DFT results

With MACE-MPA-0 (machine-learned potential), we obtain for Sc₈In (space group I4/mmm) an average volume per atom of 24.1 Å3/atom.

With rVV10, we obtain for ZrTiS4 (space group P2/m) an average volume per atom of 21.3 Å3/atom.

Calculations on AuGaSn (space group F-43m) with DFT (LDA) yield an average volume per atom of 21.2 Å3/atom.

Calculations on Ta₂IrAl₃ (space group P6₃/mmc) with r²SCAN+rVV10 yield an average volume per atom of 15.2 Å3/atom.